crystal & symmetry & functional & result \\
\hline
CaPt2Zn & R-3m & r²SCAN & nearest-neighbour Pt–Zn distance 2.56 Å; nearest-neighbour Ca–Pt distance 3.09 Å; nearest-neighbour Ca–Zn distance 3.20 Å \\
LaPdAl5 & P4/mmm & r²SCAN & formation energy per atom -0.48 eV atom⁻¹ \\
Y$_2$Ni$_4$IrGe$_3$ & P-4m2 & r²SCAN & N_4d(E$_F$) of Y in states/(eV·Y atom) 0.58; N_3d(E$_F$) of Ni in states/(eV·Ni atom) 0.88; N_5d(E$_F$) of Ir in states/(eV·Ir atom) 1.41; N_4s(E$_F$) of Ge in states/(eV·Ge atom) 0.057; N_4p(E$_F$) of Ge in states/(eV·Ge atom) 0.41 \\
Nb$_2$V$_3$Al & P6$_3$/mmc & r²SCAN & average Bader volume of Nb 17.5 Å³; average Bader volume of V 13.9 Å³; average Bader volume of Al 14.3 Å³ \\
ordered In$_{1.5}$Ga$_{0.5}$Bi & Pmc2$_1$ & HSE & calculated bandgap 0.00 eV \\
MgInSn$_2$ & Cmcm & r²SCAN & formation energy per atom 0.04 eV atom⁻¹ \\
MoPd$_2$Ag & P4/mmm & r²SCAN & formation energy per atom -0.05 eV atom⁻¹ \\
Cs$_2$LiIrF$_6$ & Fm-3m & r²SCAN & nearest-neighbour Ir–F distance 2.04 Å; nearest-neighbour Li–F distance 2.25 Å; nearest-neighbour Cs–F distance 3.03 Å \\